Simulation summary

At the r2SCAN+rVV10 level, the band of the rock of CH3 bonded to N (the 2nd highest in wavenumber of 4 such; one mode per cell) at the reacting site before the step NMe2* → NMe* + CH3* (earlier: NMe2 is adsorbed alone) on clean Mo(110) surface (1.1 nm² supercell) (remark: not checked against measurements) shows an IR band intensity per simulation cell (electric field along the surface normal) of 0.0 km/mol. At the rev-vdW-DF2 level, the band of the O-H stretch of weakly hydrogen-bonded OH bonded to Si (the higher in wavenumber of 2 such; 2 modes per cell) at the reacting site before the step O-H* + InMe3 → O-InMe2* + CH4 on hydroxylated (101) face of α-cristobalite SiO2 with 4.9 OH nm⁻² present as single silanols (1.6 nm² supercell) (remark: not checked against measurements) shows an IR band intensity per simulation cell (electric field along the surface normal) of 6.0 km/mol.